DFT results

Formula	Space group	Case	Functional	Remark	Result
aqueous In-P scission with OH⁻ as the etching species (In(OH)$_2$(H$_2$O)-PH$_2$ cluster for InP)	-	1 additional explicit water molecule(s), etchant 1 mol/L, hydrolysis pathway	ωB97M-V/SMD//B3LYP-D4	this method missed its lab check; the metal has fewer neighbors than in many solids, so may react far more easily than its film; the metal may hold too few waters; with so few waters the barrier may be far off; ωB97M-V's barriers on metals are below measured ones	ΔG‡(25 °C, largest rise from reactants or any earlier minimum) 104.4 kJ/mol; decadic logarithm of the Eyring–Polanyi rate per bond in s⁻¹ at 25 °C with etchant at 1 mol dm⁻³ -5.5
amorphous oxide of Ga and Zn in the atomic ratio 1:2	-	O atom (bonded to 3 Zn; 3.44 Å from the defect) at interstitial H (charge -1; as a hydroxyl; nearest metals Zn at 2.4 Å, Ga at 2.6 Å, Zn at 2.6 Å, Ga at 2.6 Å and Zn at 3.0 Å)	LAK on r²SCAN geometries	such values missed their lab check; a learned potential made the glass; metals trap two of the electrons, and in HSE06 such forms are almost never as stable as charge +1	C_Q (e²qQ/h) of ¹⁷O 4.43 MHz
amorphous 5:1:6 indium-gallium-zinc oxide	-	O atom (bonded to 2 In and 1 Zn; to 2 In and 2 Zn without the defect; 2.82 Å from the defect) at an O vacancy (charge +2; the missing O was bonded to 1 In and 2 Zn; nearest metals In at 2.2 Å, Zn at 2.7 Å, Zn at 2.8 Å, Zn at 2.8 Å and Zn at 3.0 Å)	DFT-r2SCAN	not checked against measurements; a learned potential made the glass; includes a lasting rearrangement of the glass; without the cell's charged background, about 0.2 eV higher per unit of positive charge; with the core hole its sign may differ	O 1s binding energy shift without final-state effects, relative to the O average in the defect-free film -0.25 eV; defect-induced initial-state shift in the O 1s binding energy of the same atom -0.05 eV
GaP	-	$\mathrm{N_{P}}$-$\mathrm{Te_{P}}$ associate, charge +1, Cs symmetry, local vibrational mode: the 3rd highest of 3	HSE06 at r²SCAN's lattice	-	harmonic vibrational frequency (64-site supercell, single k-point) 488 1/cm
(NH$_2$ + H)/GaN(10$\bar{1}$0) (one Ga-NH$_2$ bond per top Ga, one N-H bond per top N)	-	C atom (in C2H3O2, which has no bond to the surface; bonded to 2 O and C) of reacted acetic acid (split into C2H3O2 (with no bond to the surface) and H (on N)), surface coverage 1.01 nm⁻²	HSE06 ΔSCF on r²SCAN+rVV10 geometries	its lab check passed, but had no case like this; other products may be lower	binding energy E$_b$ of the carbon 1s level with respect to the vacuum level of the surface without adsorbates (calibrated to one measured line) 292.29 eV
Cu on In's site with added H near the interface of amorphous HfO2 on amorphous In2O3	-	3.2 Å into the amorphous In2O3 from interface 1	DFT-r2SCAN	one site in one model; a metastable level in HSE06; the glass itself may hold the carrier; its depth differs with its charge; not checked against measurements	thermodynamic transition level ε(+1/0) relative to the valence band maximum of amorphous In$_2$O$_3$ 0.97 eV
boundary diffusion of Sn in hcp Ru along the (10$\bar{1}$2)[1$\bar{2}$10] symmetric tilt boundary	-	-	DFT-r2SCAN	this method missed its lab check	segregation energy relative to the most stable site in bulk Ru (negative = favourable) -0.50 eV
non-crystalline Ga$_2$O$_3$	-	O atom (bonded to 3 Ga; 2.97 Å from the defect) at an O vacancy (charge 0; the missing O was bonded to 3 Ga; nearest metals Ga at 1.6 Å, Ga at 1.6 Å, Ga at 2.7 Å, Ga at 3.1 Å and Ga at 3.6 Å)	DFT-r2SCAN	such values missed their lab check; a learned potential made the glass	C_Q (e²qQ/h) of ¹⁷O 5.10 MHz; EFG asymmetry parameter η 0.26
sapphire (Al$_2$O$_3$)	-	$\mathrm{C_{Al}}$-$\mathrm{La_{Al}}$ associate, charge +2, C1 symmetry, atom: the defect's C, with 3 O as neighbours	DFT-r2SCAN	-	on-site force constant along the stiffest axis (all other atoms fixed) 70.6 eV/Å²; middle eigenvalue of the on-site force-constant matrix with all other atoms held fixed 67.2 eV/Å²; lowest eigenvalue of the single-atom Hessian (all other atoms frozen) 23.3 eV/Å²
anatase (TiO$_2$)	-	$\mathrm{Al_{Ti}}$, spin magnetic moments of 1 and 0 μB in charge states 0 and -1, respectively	DD-r²SCAN	the same atoms are lower as another defect	mass-weighted lattice relaxation ΔQ between the 0 and -1 charge states 2.25 amu^½ Å; largest atomic displacement between the 0 and -1 charge states 0.21 Å
TaCp(CO)4 adsorbed on N-terminated ε-TaN(10-11)	-	-	rev-vdW-DF2	this method missed its lab check	E$_{ad}$ (negative = bound) -3.77 eV; formation energy relative to Ta(s), CH$_4$(g), H$_2$O(g) and H$_2$(g) 9.21 eV
Ga on As's site near the interface of HfO2 on GaAs(110)	-	3.1 Å into the GaAs from interface 1, the upper (110) face of GaAs against HfO2, at a site bonded to 4 Ga	HISS	one site in one model; the same calculation in HSE06 missed its lab check	0/-2 trap level above the GaAs valence band edge 0.90 eV
a-Si$_2$N$_2$O with coverages of 1.7 nm⁻² for NH$_2$, 3.4 nm⁻² for OH and 3.4 nm⁻² for NH	-	etch step (*O)SiF3 + HF(g) → *OH + SiF4(g) (HF breaking the last Si-O back bond, with a neighbouring group of the surface as the proton's relay; once the site has reacted with 2 HF; the site also has a dative bond to *NH2), Si with initial-state bonds to F at 1.64, 1.64 and 1.67 Å, to N at 1.74 Å and to O at 1.77 Å, 1.77 Å bond cleaving, in a 1.18 nm² cell	RPBE//r²SCAN+rVV10	not checked against measurements; one patch of a glass that a learned potential made; one site of one small amorphous model; the reference surface relaxed to a lower form; the surface is metastable, as it has a lower form	adsorption energy of the pre-reaction complex (negative if exothermic) -0.29 eV; ΔE$_r$ for the most favorable site identified (isolated reactants → isolated products) -1.39 eV
4H-SiC	P6$_3$mc	$\mathrm{Mo_{i}}$, 4H polytype, charge +1, spin 1/2, about C3v symmetry, nucleus: Mo with 6 Si at 2.19 to 2.57 Å and 6 C at 2.19 to 2.31 Å, part of the defect and with the most spin	DFT-HSE06	transition-metal guests' couplings missed their lab check; the orbital term is left out, and may be large	isotropic ⁹⁵Mo hyperfine coupling a 59.5 MHz; molybdenum-95 axial hyperfine coupling b (A∥ = a + 2b) -19.2 MHz
B monomer on Mo(211)	-	-	transition-state theory on r²SCAN+rVV10	this method missed its lab check on barriers; the slab's magnetism may be an artefact	k$_{hop}$ per path along the easiest direction (T = 25 °C) 0.018 s⁻¹; k$_{hop}$ per path along the easiest direction (T = 100 °C) 16 s⁻¹; k$_{hop}$ per path along the easiest direction (T = 250 °C) 38000 s⁻¹; k$_{hop}$ per path along the easiest direction (T = 400 °C) 2.8e+06 s⁻¹
NiSi	Pnma	unsupported (001) film with a thickness of 1.11 nm, made, atomic layers: 16, termination: Si on Ni (both surfaces), as-cut outer layer spacing: 0.59 Å, adsorbate: H (ordered, top surface), coverage: 5.9 atoms/nm²	DFT-r2SCAN	-	H height above the topmost atom of the film 1.43 Å; shortest H–Si adsorbate–substrate distance 1.50 Å